DFT results

CuAlTe2 (space group P3m1) was studied in DFT-PBEsol, where its bulk elastic modulus equals 55 GPa.

Within SevenNet-0 (machine-learned potential), VTiSi4 (space group F222) is found to have a bulk elastic modulus of 168 GPa.